[LAK on r2SCAN geometries] In2O3 in the amorphous phase, O atom (bonded to 3 In; 3.96 Å from the defect) at an O vacancy holding two H (charge 0; as two H on metals; the missing O was bonded to 4 In; nearest metals In at 2.1 Å, In at 2.2 Å, In at 2.4 Å, In at 2.9 Å and In at 3.9 Å) (remark: such values missed their lab check; a learned potential made the glass): NQCC C_Q for ¹⁷O = 4.46 MHz
[HSE06 on r2SCAN geometries] a-In–Ga–Zn–O with cation ratio In:Ga:Zn = 4:2:3, O atom (bonded to 3 In and 1 Zn; 3.11 Å from the defect) at an O vacancy with one H 3.5 Å away (charge -1; as H on metal; the missing O was bonded to 3 In and 1 Zn; the metals nearest to the vacant site are In at 1.9 Å, In at 2.2 Å, In at 2.2 Å, In at 2.4 Å and Zn at 2.9 Å) (remark: such values missed their lab check; a learned potential made the glass; it may ionize in a larger cell; metals trap two of the electrons, and in HSE06 such forms are almost never as stable as charge +1): NQCC C_Q for ¹⁷O = 2.34 MHz
[LAK on r2SCAN geometries] amorphous In-Zn oxide (In:Zn = 1:5), O atom (bonded to 4 Zn; 3.15 Å from the defect) at an O vacancy holding two H (charge +2; as one H on metal and a hydroxyl; the missing O was bonded to 2 In and 2 Zn; nearest metals Zn at 1.9 Å, Zn at 1.9 Å, In at 2.6 Å, In at 2.9 Å and Zn at 3.3 Å) (remark: such values missed their lab check; a learned potential made the glass; the sign means little, as η is near 1): NQCC C_Q for ¹⁷O = 2.10 MHz
[r2SCAN with semicore states] a-In–Ga–Zn–O with cation ratio In:Ga:Zn = 3:2:1, O atom (bonded to 3 In at 2.05 to 2.12 Å), undefected host, quenched structure no. 4 (remark: such values missed their lab check; a learned potential made the glass): NQCC C_Q for ¹⁷O = 5.37 MHz
[LAK on r2SCAN geometries] amorphous Ga-Zn oxide (Ga:Zn = 1:1), O atom (bonded to 1 Ga and 2 Zn at 1.84 to 1.94 Å), defect-free, quenched sample 8 (remark: such values missed their lab check; a learned potential made the glass): NQCC C_Q for ¹⁷O = 3.81 MHz
[r2SCAN meta-GGA] amorphous Ga-Zn-O with Ga:Zn = 1:5, O atom (bonded to 4 Zn; 3.08 Å from the defect) at an O vacancy holding one H (charge +1; as H on metal; the missing O was bonded to 5 Zn; nearest metals Zn at 2.1 Å, Zn at 2.1 Å, Zn at 2.4 Å, Zn at 2.4 Å and Zn at 2.8 Å) (remark: such values missed their lab check; a learned potential made the glass): NQCC C_Q for ¹⁷O = -3.18 MHz, electric-field-gradient (EFG) asymmetry η = 0.82
[HSE06 on r2SCAN geometries] amorphous In-Ga-O with In:Ga = 1:5, O atom (bonded to 1 In and 2 Ga; 3.52 Å from the defect) at interstitial H (charge +1; as a hydroxyl; nearest metals Ga at 2.3 Å, Ga at 2.5 Å, In at 2.8 Å, Ga at 2.8 Å and In at 3.3 Å) (remark: such values missed their lab check; a learned potential made the glass; includes a lasting rearrangement of the glass): NQCC C_Q for ¹⁷O = 4.37 MHz
[LAK on r2SCAN geometries] amorphous In-Zn oxide (In:Zn = 2:1), O atom (bonded to 2 In and 2 Zn; 3.24 Å from the defect) at an O vacancy holding one H (charge -1; as H on metal; the missing O was bonded to 3 In; nearest metals In at 1.8 Å, In at 2.0 Å, In at 3.0 Å, In at 3.5 Å and Zn at 3.5 Å) (remark: such values missed their lab check; a learned potential made the glass; it may ionize in a larger cell; metals trap two of the electrons, and in HSE06 such forms are almost never as stable as charge +1; includes a lasting rearrangement of the glass): NQCC C_Q for ¹⁷O = 2.12 MHz
[LAK on r2SCAN geometries] amorphous In-Ga-Zn oxide (In:Ga:Zn = 2:1:2), O atom (bonded to 1 In, 1 Ga and 1 Zn; 3.41 Å from the defect) at an O vacancy with one H 2.2 Å away (charge -1; as H on metal; the missing O was bonded to 1 In and 3 Zn; the metals nearest to the vacant site are Zn at 1.5 Å, In at 1.9 Å, Zn at 2.4 Å, Zn at 2.5 Å and Zn at 3.7 Å) (remark: such values missed their lab check; a learned potential made the glass; metals trap two of the electrons, and in HSE06 such forms are almost never as stable as charge +1): NQCC C_Q for ¹⁷O = 4.90 MHz
[r2SCAN with semicore states] a-In–Ga–Zn–O with cation ratio In:Ga:Zn = 1:1:2, O atom (bonded to 4 Zn at 1.92 to 2.06 Å), undefected host, quenched structure no. 8 (remark: such values missed their lab check; a learned potential made the glass): NQCC C_Q for ¹⁷O = -2.45 MHz
[LAK on r2SCAN geometries] a-In–Ga–Zn–O with cation ratio In:Ga:Zn = 2:3:1, O atom (bonded to 4 In at 2.11 to 2.32 Å), undefected host, quenched structure no. 5 (remark: such values missed their lab check; a learned potential made the glass): NQCC C_Q for ¹⁷O = 4.19 MHz
[r2SCAN meta-GGA] amorphous In-Ga-Zn oxide (In:Ga:Zn = 5:1:3), O atom (bonded to 3 In and 1 Zn; 2.77 Å from the defect) at two interstitial H from a split H2 (charge 0; as one H on metal and a hydroxyl; the metals nearest to either H are Zn at 1.7 Å, Zn at 2.0 Å, In at 2.5 Å, In at 2.6 Å and In at 2.6 Å) (remark: such values missed their lab check; a learned potential made the glass): NQCC C_Q for ¹⁷O = -1.58 MHz, electric-field-gradient (EFG) asymmetry η = 0.44
[r2SCAN meta-GGA] amorphous In-Ga-Zn oxide (In:Ga:Zn = 3:1:1), O atom (bonded to 2 In and 1 Ga; 2.79 Å from the defect) at interstitial H (charge -1; as H on metal; nearest metals In at 1.9 Å, In at 2.2 Å, Ga at 2.8 Å, Zn at 2.9 Å and In at 2.9 Å) (remark: such values missed their lab check; a learned potential made the glass; usually not the lowest form at this charge): NQCC C_Q for ¹⁷O = 5.75 MHz, electric-field-gradient (EFG) asymmetry η = 0.40
[r2SCAN with semicore states] amorphous In-Zn oxide (In:Zn = 1:2), O atom (bonded to 5 Zn at 2.01 to 2.20 Å), defect-free, quenched sample 3 (remark: such values missed their lab check; a learned potential made the glass): NQCC C_Q for ¹⁷O = 2.52 MHz
[r2SCAN meta-GGA] amorphous In-Zn-O with In:Zn = 1:3, O atom (bonded to 1 In and 3 Zn; 3.87 Å from the defect) at an O vacancy holding two H (charge 0; as two H on metals; the missing O was bonded to 1 In and 3 Zn; nearest metals In at 2.0 Å, Zn at 2.1 Å, Zn at 2.1 Å, Zn at 2.3 Å and In at 3.3 Å) (remark: such values missed their lab check; a learned potential made the glass): NQCC C_Q for ¹⁷O = -1.91 MHz, electric-field-gradient (EFG) asymmetry η = 0.89
[HSE06 on r2SCAN geometries] amorphous In-Ga-O with In:Ga = 1:2, O atom (bonded to 1 In and 2 Ga; 2.97 Å from the defect) at an O vacancy (charge +2; the missing O was bonded to 1 In and 3 Ga; nearest metals Ga at 1.8 Å, Ga at 2.3 Å, In at 2.8 Å, Ga at 3.2 Å and Ga at 3.5 Å) (remark: such values missed their lab check; a learned potential made the glass): NQCC C_Q for ¹⁷O = 4.05 MHz
[r2SCAN meta-GGA] amorphous Ga-Zn-O with Ga:Zn = 2:1, O atom (bonded to 2 Ga and 1 Zn; 1.62 Å from the defect) at interstitial H (charge +1; as a hydroxyl; nearest metals Ga at 2.4 Å, Zn at 2.5 Å, Zn at 2.6 Å, Ga at 2.7 Å and Ga at 3.0 Å) (remark: such values missed their lab check; a learned potential made the glass; includes a lasting rearrangement of the glass): NQCC C_Q for ¹⁷O = 3.89 MHz, electric-field-gradient (EFG) asymmetry η = 0.80
[LAK on r2SCAN geometries] a-In–Ga–Zn–O with cation ratio In:Ga:Zn = 1:3:6, O atom (bonded to 1 In, 1 Ga and 2 Zn; 3.87 Å from the defect) at interstitial H (charge -1; as a hydroxyl; nearest metals Ga at 2.5 Å, Zn at 2.7 Å, Ga at 2.8 Å, Zn at 2.9 Å and In at 2.9 Å) (remark: such values missed their lab check; a learned potential made the glass; metals trap two of the electrons, and in HSE06 such forms are almost never as stable as charge +1; includes a lasting rearrangement of the glass): NQCC C_Q for ¹⁷O = -2.16 MHz
[LAK on r2SCAN geometries] a-In–Ga–Zn–O with cation ratio In:Ga:Zn = 1:4:1, O atom (bonded to 1 In and 2 Ga at 1.78 to 2.15 Å), undefected host, quenched structure no. 4 (remark: such values missed their lab check; a learned potential made the glass): NQCC C_Q for ¹⁷O = 4.71 MHz
[LAK on r2SCAN geometries] a-In–Ga–Zn–O with cation ratio In:Ga:Zn = 1:1:4, O atom (neighbours Zn at 1.96 Å (which has 4 O), Zn at 2.04 Å (4 O), Zn at 2.05 Å (4 O), In at 2.14 Å (5 O); 2.43 Å from the defect) at an O vacancy (charge +2; the missing O was bonded to 1 In and 3 Zn; nearest metals Zn at 1.8 Å, Zn at 2.0 Å, Zn at 2.2 Å, In at 2.4 Å and Ga at 3.5 Å) (remark: such values missed their lab check; a learned potential made the glass; the sign means little, as η is near 1): NQCC C_Q for ¹⁷O = -1.96 MHz, electric-field-gradient (EFG) asymmetry η = 0.76
[HSE06 on r2SCAN geometries] amorphous Ga-Zn oxide (Ga:Zn = 5:1), O atom (bonded to 1 Ga and 2 Zn; 3.61 Å from the defect) at interstitial H (charge +1; as a hydroxyl; nearest metals Ga at 2.4 Å, Ga at 2.5 Å, Ga at 2.9 Å, Ga at 3.0 Å and Ga at 3.0 Å) (remark: such values missed their lab check; a learned potential made the glass): NQCC C_Q for ¹⁷O = 5.34 MHz
[r2SCAN meta-GGA] amorphous In-Ga-O with In:Ga = 1:1, O atom (bonded to 2 In and 1 Ga; 2.91 Å from the defect) at interstitial H (charge +1; as a hydroxyl; nearest metals In at 2.6 Å, In at 2.6 Å, In at 3.0 Å, In at 3.4 Å and In at 3.4 Å) (remark: such values missed their lab check; a learned potential made the glass): NQCC C_Q for ¹⁷O = 4.24 MHz, electric-field-gradient (EFG) asymmetry η = 0.44
[LAK on r2SCAN geometries] a-In–Ga–Zn–O with cation ratio In:Ga:Zn = 2:1:3, O atom (bonded to 1 In and 2 Zn; 3.66 Å from the defect) at interstitial H (charge +1; as a hydroxyl; nearest metals Zn at 2.3 Å, Zn at 2.5 Å, Zn at 2.5 Å, Zn at 2.6 Å and Ga at 2.8 Å) (remark: such values missed their lab check; a learned potential made the glass): NQCC C_Q for ¹⁷O = 5.05 MHz
[HSE06 on r2SCAN geometries] amorphous In-Ga-Zn oxide (In:Ga:Zn = 2:1:1), O atom (bonded to 1 In, 2 Ga and 1 Zn; 2.86 Å from the defect) at interstitial H (charge -1; as a hydroxyl; nearest metals Zn at 2.6 Å, Ga at 2.7 Å, In at 2.7 Å, In at 2.7 Å and Zn at 3.1 Å) (remark: such values missed their lab check; a learned potential made the glass; it may ionize in a larger cell; metals trap two of the electrons, and in HSE06 such forms are almost never as stable as charge +1): NQCC C_Q for ¹⁷O = -1.51 MHz